r2SCAN predicts that CsNb16V9Cr12Si6Sb2 [P-6m2] has an enthalpy of formation of -0.24 eV atom⁻¹.
rev-vdW-DF2 predicts that Sn3WO6 [R3] has an enthalpy of formation of -1.63 eV atom⁻¹.
r2SCAN+rVV10 gives K2NbSe2 [R3m] an enthalpy of formation of -0.88 eV atom⁻¹.
r2SCAN predicts that ScMoGe [P-62m] has an enthalpy of formation of -0.44 eV atom⁻¹.
r2SCAN gives Na3Li12MgTiV15O48 [P1] (spin-restricted) an enthalpy of formation of -2.56 eV atom⁻¹.
r2SCAN gives Ag2Ta3S6 [P6_3/mmc] an enthalpy of formation of -0.98 eV atom⁻¹.
r2SCAN predicts that Ta6Au3N2 [P-31m] has an enthalpy of formation of -0.55 eV atom⁻¹.
When GeS (Pnma) is measured, the formation enthalpy is -0.358 eV/atom (298 K). r2SCAN+rVV10 gives GeS [P4_2/n] an enthalpy of formation of -0.23 eV atom⁻¹.